Calculations on an O atom (neighbours Zn at 1.92 Å (which has 4 O), Zn at 1.93 Å (4 O), Zn at 1.96 Å (3 O), Zn at 1.97 Å (4 O); 2.51 Å from the defect) at an O vacancy holding two H (charge 0; as two H on metals; the missing O was bonded to 1 In and 3 Zn; nearest metals In at 2.0 Å, Zn at 2.1 Å, Zn at 2.1 Å, Zn at 2.3 Å and In at 3.3 Å) in amorphous In-Zn oxide (In:Zn = 1:3) with DFT-r2SCAN (remark: such values missed their lab check; a learned potential made the glass) yield a quadrupole coupling C_Q of ¹⁷O of -0.94 MHz and a field-gradient asymmetry η of 0.38.

Calculations on an O atom (bonded to 2 In and 1 Ga at 1.83 to 2.12 Å) in amorphous In-Ga oxide (In:Ga = 2:1) (defect-free, quenched sample 6) with LAK on r2SCAN geometries (remark: such values missed their lab check; a learned potential made the glass) yield a quadrupole coupling C_Q of ¹⁷O of 4.90 MHz.